DFT results

- hydroxylated wurtzite ZnO(0001), with 5.6 bridging OH per nm², surface Zn atom (bonded to 3 O, and to O of the adsorbate; 1.3 Å below the adsorbate-free surface's top heavy atom) beside adsorbed atomic O, coverage 0.92 per nm²: r2SCAN on r2SCAN+rVV10 geometries (remark: the slab has an unscreened polarization field; a bond of the surface opens) Bader atomic charge q(Zn) in the electronic ground state 1.29 e, atoms-in-molecules (AIM) charge on Zn with the core vacancy present and its charge counted 1.85 e